r²SCAN+rVV10 predicts that orthorhombic LaAu3 (Pmmn) has a formation energy of -0.71 eV per atom.